r2SCAN predicts that Sc:HfO₂ in the antipolar Pbca phase, 12.5 cation% Sc, with compensating V_O on 3.12% of O sites (zero stress, one Hf₂₈Sc₄O₆₂ special quasirandom structure (SQS)) (remark: not checked against measurements) has a minimum pseudocubic lattice parameter of 5.016 Å, an intermediate edge length of the pseudocubic cell of 5.079 Å and a longest pseudocubic axis of 5.217 Å.
PBEsol gives P42/nmc tetragonal ZrO₂ containing 6.25% germanium on the metal sites (0% biaxial strain relative to the polar phase's (111) plane, lowest-energy orientation for this phase, one Zr₃₀Ge₂O₆₄ SQS cell) (remark: not checked against measurements) a minimum pseudocubic lattice parameter of 5.053 Å, an intermediate edge length of the pseudocubic cell of 5.067 Å and a longest pseudocubic axis of 5.197 Å.
r2SCAN+rVV10 gives Ce-doped antipolar orthorhombic Pbca ZrO₂ with 6.25% of the cation sites occupied by Ce (-3% biaxial strain relative to the polar phase's (111) plane, lowest-energy orientation for this phase, one Zr₃₀Ce₂O₆₄ SQS cell) (remark: not checked against measurements) a minimum pseudocubic lattice parameter of 5.018 Å, an intermediate edge length of the pseudocubic cell of 5.054 Å and a longest pseudocubic axis of 5.217 Å.
LDA predicts that O-deficient, Y-doped monoclinic Hf₀.₅Zr₀.₅O₂ (P21/c), 12.5% of cation sites holding Y and 3.12% of O sites empty for charge neutrality (0% biaxial strain relative to the polar phase's (001) plane, lowest-energy orientation for this phase, one Hf₁₄Zr₁₄Y₄O₆₂ SQS cell) (remark: not checked against measurements) has a minimum pseudocubic lattice parameter of 5.036 Å, an intermediate edge length of the pseudocubic cell of 5.195 Å and a longest pseudocubic axis of 5.266 Å.
r2SCAN+rVV10 predicts that m-ZrO₂ (space group P21/c) with substitutional Y at 6.25% and Gd at 6.25% of cation sites plus charge-compensating vacancies at 3.12% of O sites (zero stress, one Zr₂₈Y₂Gd₂O₆₂ special quasirandom structure (SQS)) (remark: not checked against measurements) has a minimum pseudocubic lattice parameter of 5.180 Å, an intermediate edge length of the pseudocubic cell of 5.243 Å and a longest pseudocubic axis of 5.332 Å.
PBEsol gives Ca:HfO₂ in the antipolar Pbca phase, 3.12 cation% Ca, with compensating V_O on 1.56% of O sites (+1% biaxial strain relative to the polar phase's (111) plane, lowest-energy orientation for this phase, one Hf₃₁CaO₆₃ SQS cell) (remark: not checked against measurements) a minimum pseudocubic lattice parameter of 5.030 Å, an intermediate edge length of the pseudocubic cell of 5.082 Å and a longest pseudocubic axis of 5.252 Å.
r2SCAN+rVV10 predicts that the non-polar Pbcn phase of HfO₂ with 3.12% of the cations replaced by Ba and 1.56% of the O sites vacant for charge compensation (-3% biaxial strain relative to the polar phase's (001) plane, lowest-energy orientation for this phase, one Hf₃₁BaO₆₃ SQS cell) (remark: not checked against measurements) has a minimum pseudocubic lattice parameter of 4.869 Å, an intermediate edge length of the pseudocubic cell of 5.095 Å and a longest pseudocubic axis of 5.787 Å.
HSE06 predicts that zirconium-doped tetragonal HfO₂ (P42/nmc) at 75% cation substitution, dopants stacked in consecutive adjacent cation planes normal to the polar structure's c axis (Zr₂₄Hf₈O₆₄ supercell, zero stress) has a minimum pseudocubic lattice parameter of 5.070 Å, an intermediate edge length of the pseudocubic cell of 5.070 Å and a longest pseudocubic axis of 5.197 Å.
HSE06 gives tetragonal HfO₂ (P42/nmc) whose cation sites are 12.5% Gd and 6.25% Si and whose O sites are 3.12% vacant for charge compensation (zero stress, one Hf₂₆Gd₄Si₂O₆₂ special quasirandom structure (SQS)) (remark: not checked against measurements; the tetragonal cell is distorted, and is tetragonal only on average) a minimum pseudocubic lattice parameter of 5.120 Å, an intermediate edge length of the pseudocubic cell of 5.123 Å and a longest pseudocubic axis of 5.172 Å.
r2SCAN+rVV10 predicts that antipolar orthorhombic HfO₂ (space group Pbca) with substitutional aluminum at 6.25% of cation sites, charge-compensating vacancies at 1.56% of O sites and uncompensated vacancies at another 1.56% of O sites (zero stress, one Hf₃₀Al₂O₆₂ special quasirandom structure (SQS)) (remark: not checked against measurements) has a minimum pseudocubic lattice parameter of 4.980 Å, an intermediate edge length of the pseudocubic cell of 5.013 Å and a longest pseudocubic axis of 5.185 Å.
r2SCAN+rVV10 predicts that non-polar orthorhombic (Pbcn) Hf0.5Zr0.5O2 with Al on 12.5% of the cation sites and Nb on 12.5% of the cation sites (stress-free, one quasi-random Hf12Zr12Al4Nb4O64 cell) (remark: not checked against measurements) has a minimum pseudocubic lattice parameter of 4.874 Å, an intermediate edge length of the pseudocubic cell of 5.113 Å and a longest pseudocubic axis of 5.614 Å.
LDA gives antipolar orthorhombic HfO₂ (Pbca) with 6.25 cat.% Al, 3.12 cat.% Ti and charge-compensating oxygen vacancies (1.56% of O sites) (zero stress, one Hf₂₉Al₂TiO₆₃ special quasirandom structure (SQS)) (remark: not checked against measurements) a minimum pseudocubic lattice parameter of 4.929 Å, an intermediate edge length of the pseudocubic cell of 4.970 Å and a longest pseudocubic axis of 5.144 Å.
HSE06 gives ZrO₂ in the tetragonal P42/nmc phase with 3.12% strontium and 6.25% tantalum substitution on the cation sublattice (zero stress, one Zr₂₉Ta₂SrO₆₄ special quasirandom structure (SQS)) (remark: not checked against measurements; the tetragonal cell is distorted, and is tetragonal only on average) a minimum pseudocubic lattice parameter of 5.090 Å, an intermediate edge length of the pseudocubic cell of 5.096 Å and a longest pseudocubic axis of 5.221 Å.
r2SCAN+rVV10 gives tetragonal (P42/nmc) ZrO₂:Sr with Sr at a cation-site fraction of 3.12% and compensating V_O at an O-site fraction of 1.56% (+1% biaxial strain relative to the polar phase's (111) plane, lowest-energy orientation for this phase, one Zr₃₁SrO₆₃ SQS cell) (remark: not checked against measurements) a minimum pseudocubic lattice parameter of 5.118 Å, an intermediate edge length of the pseudocubic cell of 5.122 Å and a longest pseudocubic axis of 5.228 Å.
HSE06 gives monoclinic (P21/c) ZrO2 with Mg on 6.25% of the cation sites and compensating vacancies on 3.12% of the O sites (stress-free, one quasi-random Zr30Mg2O62 cell) (remark: not checked against measurements) a minimum pseudocubic lattice parameter of 5.150 Å, an intermediate edge length of the pseudocubic cell of 5.172 Å and a longest pseudocubic axis of 5.311 Å.
r2SCAN gives O-deficient, Ca-doped monoclinic Hf₀.₅Zr₀.₅O₂ (P21/c), 6.25% of cation sites holding Ca and 3.12% of O sites empty for charge neutrality (+2% biaxial strain relative to the polar phase's (001) plane, lowest-energy orientation for this phase, one Hf₁₅Zr₁₅Ca₂O₆₂ SQS cell) (remark: not checked against measurements) a minimum pseudocubic lattice parameter of 5.158 Å, an intermediate edge length of the pseudocubic cell of 5.166 Å and a longest pseudocubic axis of 5.378 Å.
PBEsol gives tetragonal (P42/nmc) Hf₀.₅Zr₀.₅O₂:Gd with Gd at a cation-site fraction of 6.25% and compensating V_O at an O-site fraction of 1.56% (+1% biaxial strain relative to the polar phase's (001) plane, lowest-energy orientation for this phase, one Hf₁₅Zr₁₅Gd₂O₆₃ SQS cell) (remark: not checked against measurements; the tetragonal cell is distorted, and is tetragonal only on average) a minimum pseudocubic lattice parameter of 5.077 Å, an intermediate edge length of the pseudocubic cell of 5.103 Å and a longest pseudocubic axis of 5.312 Å.
PBEsol gives Ca-substituted polar orthorhombic ZrO₂ with Ca on 3.12% of cation sites and 1.56% of the O sites vacant to compensate it (+3% biaxial strain relative to the polar phase's (111) plane, lowest-energy orientation for this phase, one Zr₃₁CaO₆₃ SQS cell) (remark: not checked against measurements) a minimum pseudocubic lattice parameter of 5.119 Å, an intermediate edge length of the pseudocubic cell of 5.131 Å and a longest pseudocubic axis of 5.317 Å.
PBEsol predicts that O-deficient, Sr-doped monoclinic Hf₀.₅Zr₀.₅O₂ (P21/c), 3.12% of cation sites holding Sr and 1.56% of O sites empty for charge neutrality (zero stress, one Zr₁₆Hf₁₅SrO₆₃ special quasirandom structure (SQS)) (remark: not checked against measurements) has a minimum pseudocubic lattice parameter of 5.124 Å, an intermediate edge length of the pseudocubic cell of 5.207 Å and a longest pseudocubic axis of 5.297 Å.
r2SCAN+rVV10 predicts that ZrO₂ (Pca2₁) (+1% biaxial strain relative to the polar phase's (001) plane, lowest-energy orientation for this phase) (remark: not checked against measurements) has a minimum pseudocubic lattice parameter of 5.033 Å, an intermediate edge length of the pseudocubic cell of 5.111 Å and a longest pseudocubic axis of 5.323 Å.
r2SCAN predicts that tetragonal (P42/nmc) ZrO₂:Ba with Ba at a cation-site fraction of 6.25% and compensating V_O at an O-site fraction of 3.12% (0% biaxial strain relative to the polar phase's (001) plane, lowest-energy orientation for this phase, one Zr₃₀Ba₂O₆₂ SQS cell) (remark: not checked against measurements; the tetragonal cell is distorted, and is tetragonal only on average) has a minimum pseudocubic lattice parameter of 5.072 Å, an intermediate edge length of the pseudocubic cell of 5.197 Å and a longest pseudocubic axis of 5.331 Å.
HSE06 gives HfO₂ in the tetragonal P42/nmc phase with 6.25% lanthanum and 3.12% molybdenum substitution on the cation sublattice (zero stress, one Hf₂₉La₂MoO₆₄ special quasirandom structure (SQS)) (remark: not checked against measurements; the tetragonal cell is distorted, and is tetragonal only on average) a minimum pseudocubic lattice parameter of 5.118 Å, an intermediate edge length of the pseudocubic cell of 5.134 Å and a longest pseudocubic axis of 5.231 Å.
HSE06 gives tetragonal (P42/nmc) HfO₂:Cr with Cr at a cation-site fraction of 18.8% and compensating V_O at an O-site fraction of 4.69% (zero stress, one Hf₂₆Cr₆O₆₁ special quasirandom structure (SQS)) (remark: not checked against measurements; the tetragonal cell is distorted, and is tetragonal only on average) a minimum pseudocubic lattice parameter of 5.034 Å, an intermediate edge length of the pseudocubic cell of 5.040 Å and a longest pseudocubic axis of 5.107 Å.
r2SCAN predicts that antipolar orthorhombic (Pbca) ZrO2 with Al on 12.5% of the cation sites and F on 6.25% of the anion sites (stress-free, one quasi-random Zr28Al4O60F4 cell) (remark: not checked against measurements) has a minimum pseudocubic lattice parameter of 5.037 Å, an intermediate edge length of the pseudocubic cell of 5.078 Å and a longest pseudocubic axis of 5.249 Å.